With DFT (r2SCAN), we obtain for Ca6Ag5Ge [Cmmm] an unscreened plasma energy of the conduction electrons of 3.87 eV, a minimum Drude plasma frequency over polarization directions of 3.77 eV, an energy of the lowest plasmon mode of 10.37 eV, a plasmonic quality factor −ε1/ε2 at 633 nm of 1.2, a percentage of solar radiation absorbed by an opaque slab of 33 % and a fraction of daylight transmitted by a 10-nm-thick film of 50 %.
Calculations on YMg2Ga6 [P6/mmm] with DFT (r2SCAN) yield an unscreened plasma energy of the conduction electrons of 6.57 eV, a minimum Drude plasma frequency over polarization directions of 6.31 eV, an energy of the lowest plasmon mode of 14.27 eV, a plasmonic quality factor −ε1/ε2 at 633 nm of 0.43, a percentage of solar radiation absorbed by an opaque slab of 27 % and a fraction of daylight transmitted by a 10-nm-thick film of 13 %.
Calculations on Ta2Rh5Pt [Pbam] with DFT (r2SCAN) yield an unscreened plasma energy of the conduction electrons of 4.89 eV, a minimum Drude plasma frequency over polarization directions of 4.74 eV, an energy of the lowest plasmon mode of 9.91 eV, a percentage of solar radiation absorbed by an opaque slab of 41 %, a fraction of daylight transmitted by a 10-nm-thick film of 10 % and a hyperbolic bandwidth of 0.00 eV.
With DFT (r2SCAN), we obtain for Y6MgZn2 [Immm] an unscreened plasma energy of the conduction electrons of 1.64 eV, a minimum Drude plasma frequency over polarization directions of 1.28 eV, an energy of the lowest plasmon mode of 12.26 eV, a plasmonic quality factor −ε1/ε2 at 633 nm of 0.54, a percentage of solar radiation absorbed by an opaque slab of 40 % and a fraction of daylight transmitted by a 10-nm-thick film of 37 %.
Calculations on TiNbNi2 [P4/mmm] with DFT (r2SCAN) yield an unscreened plasma energy of the conduction electrons of 5.36 eV, a minimum Drude plasma frequency over polarization directions of 3.44 eV, an energy of the lowest plasmon mode of 16.18 eV, a plasmonic quality factor −ε1/ε2 at 633 nm of 0.18, a percentage of solar radiation absorbed by an opaque slab of 39 % and a fraction of daylight transmitted by a 10-nm-thick film of 30 %.
With r2SCAN+rVV10, we obtain for CaAuBi2 [P4/nmm] an unscreened plasma energy of the conduction electrons of 4.79 eV, a minimum Drude plasma frequency over polarization directions of 3.89 eV, an energy of the lowest plasmon mode of 12.53 eV, a plasmonic quality factor −ε1/ε2 at 633 nm of 0.40, a percentage of solar radiation absorbed by an opaque slab of 32 % and a fraction of daylight transmitted by a 10-nm-thick film of 27 %.
With DFT (r2SCAN), we obtain for Mg4In2Ga3 [C2/m] an unscreened plasma energy of the conduction electrons of 7.67 eV, a minimum Drude plasma frequency over polarization directions of 7.34 eV, an energy of the lowest plasmon mode of 12.37 eV, a plasmonic quality factor −ε1/ε2 at 633 nm of 1.5, a percentage of solar radiation absorbed by an opaque slab of 15 % and a fraction of daylight transmitted by a 10-nm-thick film of 13 %.
Calculations on CoRuRh2 [P4/mmm] with DFT (r2SCAN) yield an unscreened plasma energy of the conduction electrons of 6.88 eV, a minimum Drude plasma frequency over polarization directions of 5.89 eV, an energy of the lowest plasmon mode of 9.27 eV, a plasmonic quality factor −ε1/ε2 at 633 nm of 0.75, a percentage of solar radiation absorbed by an opaque slab of 22 % and a fraction of daylight transmitted by a 10-nm-thick film of 10 %.